crystal  symmetry  case  theory  result
Au₂O₇Se₂  No. 32  -  r2SCAN+rVV10  density 7.03 g/cm³; energy above competing phases 5 meV/atom; cohesive energy 3.50 eV/atom
Ni-Be-Zn compound Ni₃Be₂Zn  No. 123  -  r²SCAN  energy of formation -0.39 eV per atom
CsBrF₄  No. 71  -  r2SCAN+rVV10  volume 18.7 Å³ per atom
Cs₂GeCl₄  No. 63  -  HSE  calculated least direct gap 2.79 eV
ThOsC₆N₆  No. 149  -  r2SCAN+rVV10  static permittivity 6.7
Cs-Pb-Sn compound CsPb₃Sn₂  No. 164  -  r2SCAN+rVV10  net moment 0.00 μB per atom
barium mercury telluride Ba₂HgTe  No. 225  -  GGA-PBEsol  density 7.20 g/cm³; states at Fermi level 1.06 per eV per atom
SbB₃O₆  No. 5  -  r²SCAN  volume 11.1 Å³ per atom
platinum aluminum silicide Pt₄Al₅Si₃  No. 121  -  r2SCAN, from the optical spectrum  plasma energy of the free electrons 6.07 eV
Ge₂ICl₇  No. 160  -  HSE  calculated least direct gap 4.16 eV
scandium hafnium selenide Sc₂HfSe₄  No. 65  -  r2SCAN+rVV10, from the Fermi surface  mean plasma frequency 3.95 eV
AcCa₂AsO₆  No. 146  -  GGA-PBEsol  volume 12.8 Å³ per atom
NaPd7H2  Fm-3m  -  r²SCAN  volume 12.7 Å³ per atom
Ac₂Br₅Cl  No. 38  -  DD-r2SCANH with spin-orbit coupling  calculated band gap 5.51 eV
LuI₂Br  No. 2  -  r2SCAN+rVV10  net moment 0.00 μB per atom
Zr-Ti-Sn compound Zr₃Ti₂Sn₄  No. 193  -  a learned potential, quasi-harmonic to first order, on a structure that the potential relaxed and DFT didn't  thermal expansion along c at 300 K by a learned potential 9.7 10⁻⁶/K
Th₃Cu₂As₂O₄  No. 139  temperature: 300  Boltzmann equation in PET-MAD, on a structure that the potential relaxed and DFT didn't  share of the lattice thermal conductivity that is tunnelling between modes at 300 K by the Boltzmann equation in a learned potential 7 %; share of the heat-carrying phonons' scattering that is by four-phonon collisions at 300 K by the Boltzmann equation in a learned potential 16 %; free path beyond which half of the heat is carried at 300 K by the Boltzmann equation in a learned potential 10.3 nm
lithium thallium titanium selenide Li₃TlTiSe₄  No. 160  -  r2SCAN+rVV10  energy of formation -1.18 eV per atom
GaHg₃OF₇  No. 156  -  r2SCAN+D4  net moment 0.00 μB per atom
TaBiO₂F₄  No. 119  -  r²SCAN  net moment 0.00 μB per atom
nickel indium lead sulfide Ni₃InPbS₂  No. 166  -  r²SCAN  energy of formation -0.42 eV per atom
Cr3Ti2CN4  R-3m  -  r²SCAN  energy of formation -1.10 eV per atom
sodium platinum chloride Na₂PtCl₆  No. 148  -  r2SCAN+rVV10  net moment 0.00 μB per atom
palladium gallium bromide PdGa₂Br₈  No. 12  -  r2SCAN+rVV10  net moment 0.00 μB per atom